Calculated properties

PBEsol on HSE06 geometries predicts that the P_Si–O_i center in β-silicon nitride (charge 0, spin 1/2, about Cs symmetry, nucleus: Si with 4 N at 1.72 to 1.73 Å, 1.72 Å from the atom with the most spin, mean of 2 alike) has an integrated spin magnetization in the atom's Voronoi volume of 0.011 electrons. r²SCAN on HSE06 geometries gives N on Al's site in wurtzite AlN (space group P63mc) (charge +3, spin 1/2, about Cs symmetry, nucleus: Al with 4 N at 1.88 to 1.91 Å, 4.77 Å from the atom with the most spin, mean of 2 alike) an integrated spin magnetization in the atom's Voronoi volume of 0.001 electrons. HSE06 hybrid DFT predicts that Si_i in quartz (silica) (space group No. 154) (charge +1, spin 1/2, about C1 symmetry, nucleus: Si with 3 O at 1.59 to 1.62 Å and 1 Si at 2.30 Å, 2.3 Å from the atom with the most spin) (remark: the state is in doubt) has an integrated spin magnetization in the atom's Voronoi volume of 0.139 electrons, a s-orbital spin population in the atom's PAW sphere of 0.030 electrons, an integrated p spin density inside the atomic PAW sphere of 0.045 electrons and an atomic d spin population ρd (PAW sphere) of 0.010 electrons. r²SCAN on HSE06 geometries predicts that interstitial H in zinc-blende GaP (space group F-43m) (charge 0, spin 1/2, about C3v symmetry, nucleus: P with 1 H at 1.50 Å and 4 Ga at 2.38 to 2.63 Å, 2.63 Å from the atom with the most spin) (remark: this charge is never the stable one) has an integrated spin magnetization in the atom's Voronoi volume of 0.076 electrons. r²SCAN on HSE06 geometries predicts that Ge_i in zinc-blende Si0.5Ge0.5 (space group No. 216) (an ordered alloy, charge +1, spin 1/2, about Cs symmetry, nucleus: Si with 2 Si at 2.44 Å and 4 Ge at 2.47 to 2.62 Å, part of the defect and with the most spin) (remark: this charge is never the stable one) has an integrated spin magnetization in the atom's Voronoi volume of 0.301 electrons. r²SCAN on HSE06 geometries predicts that the As_Si–Zn_Si center in silicon-I (charge 0, spin 1/2, about Cs symmetry, nucleus: Si with 4 Si at 2.35 to 2.36 Å, 3.81 Å from the atom with the most spin, mean of 2 alike, the higher in isotropic coupling's size of 2 such) has an integrated spin magnetization in the atom's Voronoi volume of 0.017 electrons. DD-PBE0 on HSE06 geometries gives Ti on Si's site in Si2N2O (space group Cmc21) (charge -1, spin 1/2, about C1 symmetry, nucleus: Si with 1 O at 1.63 Å and 3 N at 1.67 to 1.74 Å, 3.23 Å from the atom with the most spin) an integrated spin magnetization in the atom's Voronoi volume of 0.006 electrons. PBEsol on HSE06 geometries gives N on O's site next to interstitial H in beta-Ga2O3 (space group C2/m) (charge +1, spin 1/2, on the O site with 3 Ga at a mean 1.87 Å, about C1 symmetry, nucleus: Ga with 5 O at 1.95 to 2.11 Å and 1 N at 1.96 Å, 1.96 Å from the atom with the most spin) (remark: this charge is never the stable one) an integrated spin magnetization in the atom's Voronoi volume of -0.003 electrons.